Computed values

With PBEsol on HSE06 geometries, we obtain for Br incorporated on the O sublattice (Br$_{\mathrm{O}}$) in c-In$_{2}$O$_{3}$ (charge +2, spin 1/2, about C1 symmetry, nucleus: In with 6 O at 2.08 to 2.30 Å, 2.3 Å from the atom with the most spin) (remark: the isotropic part lacks core polarization) an isotropic ¹¹⁵In hyperfine coupling a of -130 MHz and an axial ¹¹⁵In hyperfine coupling b (A∥ = a + 2b) of 5.66 MHz. Calculations on originally adsorbate-free Si(111) in the (2×2) adatom/rest-atom reconstruction, with 1.3 I nm⁻² added by adsorption (A = 1.53 nm² per surface cell) with HSE06//r2SCAN+rVV10 (remark: a rebuilt layer, which a real surface needn't reach; r2SCAN+rVV10 missed its lab check on level shifts) yield a highest occupied level of the slab's upper half (relative to vacuum) of -4.96 eV and a lowest unoccupied level of the slab's upper half (relative to vacuum) of -4.42 eV. With PBEsol on rescaled r2SCAN geometries, we obtain for a free-standing wire, 0.92 nm across and running along [110], of tetragonal Pt$_{2}$Si (#139) (24-atom Pt$_{16}$Si$_{8}$ repeat unit, axial transport at 300 K) (remark: not checked against measurements; very sensitive to the Fermi level) a ballistic conductance (Fermi level shifted by -0.2 eV) of 3.95 G₀, a ballistic conductance (Fermi level shifted by -0.1 eV) of 2.80 G₀, a ballistic conductance (Fermi level shifted by +0.1 eV) of 3.63 G₀ and a ballistic conductance (Fermi level shifted by +0.2 eV) of 4.08 G₀. With HSE06 on r2SCAN geometries, we obtain for an O atom (bonded to 2 In and 1 Ga; 3.69 Å from the defect) at an O vacancy holding one H (charge +1; as H on metal; the missing O was bonded to 2 In and 1 Ga; nearest metals Ga at 1.7 Å, In at 2.1 Å, In at 2.3 Å, Ga at 3.4 Å and Ga at 3.5 Å) in amorphous In-Ga oxide (In:Ga = 1:2) (remark: such values missed their lab check; a learned potential made the glass) a quadrupole coupling C_Q of ¹⁷O of 5.61 MHz. With rev-vdW-DF2, we obtain for an adlayer of NiCp on Al-terminated NiAl(100) (lateral cell area: 1.49 nm²) (remark: not checked against measurements) a mean formation energy per adsorbate (0.7 per nm², against Ni(s), CH4(g) and H2(g)) of 3.53 eV, a mean formation energy per adsorbate (1.3 per nm², against Ni(s), CH4(g) and H2(g)) of 3.59 eV, a mean formation energy per adsorbate (2.0 per nm², against Ni(s), CH4(g) and H2(g)) of 3.63 eV, a mean formation energy per adsorbate (2.7 per nm², against Ni(s), CH4(g) and H2(g)) of 3.68 eV, a mean formation energy per adsorbate (3.3 per nm², against Ni(s), CH4(g) and H2(g)) of 3.97 eV and a mean formation energy per adsorbate (4.0 per nm², against Ni(s), CH4(g) and H2(g)) of 4.38 eV. Calculations on a Ga vacancy near the interface of SiO2 on the polar faces of GaN (5.9 Å into the GaN from interface 1, the Ga face, (0001), of GaN against SiO2, at a site bonded to 4 N) with DFT-HSE06 (remark: one site in one model; the defect moves or rebonds away from this site; this method missed its lab check) yield an isotropic N-14 hyperfine coupling of the atom with the most spin (charge state +2) of 69.2 MHz. With r2SCAN + T-matrix and Boltzmann transport, we obtain for Sc incorporated on the In sublattice (Sc$_{\mathrm{In}}$) in rhombohedral GaInO$_{4}$Zn (#160) (ordered model, charge q = 0, n$_{def}$ = 1×10²⁰ cm⁻³) (remark: this method missed its lab check; the real, disordered material conducts heat much less well) a lattice thermal conductivity at 300 K (along c) of 16.6 W/(m K). With DFT-PBEsol, we obtain for La/Sc co-doped BaTiO$_{3}$ perovskite (1 La replacing Ba and 1 Sc replacing Ti per 8 f.u.) (single SQS cell, stress σ = 0, SG R3m, pseudocubic setting with a ≤ b ≤ c) (remark: not checked against measurements; the cell is polar, so this may be a frozen ferroelectric's response; includes local shifts around the defects) an ionic polarization from formal charges of 21.4 μC/cm². With r2SCAN+rVV10, we obtain for a loss peak (mostly the antisymmetric N-H stretch of weakly hydrogen-bonded NH2 bonded to Si) in the infrared difference spectrum (after less before, reacting groups only, field normal to the surface, 20 cm-1 line width) of the step N-H* + SiMe3Cl → N-SiMe3* + HCl on β-Si3N4(0001) with 6.0 NH2 and 6.0 NH per nm² (1.5 nm² cell) (remark: such values missed their lab check in r2SCAN+rVV10; the product may have lower forms) a harmonic wavenumber of 3598 cm-1. With r2SCAN with half a core hole, we obtain for an O atom (neighbours Zn at 1.96 Å (which has 4 O), Zn at 1.99 Å (3 O), Zn at 2.06 Å (4 O), Zn at 2.10 Å (5 O); 2.49 Å from the defect) at an O vacancy (charge 0; the missing O was bonded to 1 Ga and 2 Zn; nearest metals Zn at 1.6 Å, Zn at 1.6 Å, Ga at 1.6 Å, Zn at 3.2 Å and Zn at 3.4 Å) in a-GaZnO (Ga:Zn = 1:5) (smeared by 1 eV, energy axis anchored to the peak position measured for ZnO) (remark: not checked against measurements; a learned potential made the glass) a peak cross-section of the O K-edge absorption (1st of 3 peaks) of 1.21 Mb, a peak cross-section of the O K-edge absorption (2nd of 3 peaks) of 0.69 Mb and a peak cross-section of the O K-edge absorption (3rd of 3 peaks) of 0.76 Mb. With r2SCAN+rVV10, we obtain for the reaction F* + H* → HF(g) (recombinative desorption) at an adatom and the nearest rest atom (Ge-F and Sn-H) on otherwise clean germanium(111)-2×2 with adatoms (lateral cell area of 1.66 nm²) (remark: not checked against measurements) a reaction energy (to the separated products) of 0.78 eV, a reaction energy (to the adsorbed products, before desorption) of 0.53 eV and a desorption energy of the gaseous product of 0.24 eV. With harmonic transition-state theory on r2SCAN+rVV10//rev-vdW-DF2, we obtain for the reaction Al(C2H5)(Cp)* → Al(C2H5)* + (Cp)* on Al/Sc-terminated Al3Sc(111) (remark: the same calculation in rev-vdW-DF2 missed its lab check on barriers) a log10 of the forward rate constant in s⁻¹ (200 °C) of 11.0, a log10 of the forward rate constant in s⁻¹ (300 °C) of 11.2, a log10 of the forward rate constant in s⁻¹ (400 °C) of 11.4 and a log10 of the backward rate constant in s⁻¹ (300 °C, per site at unit coverages) of 3.0.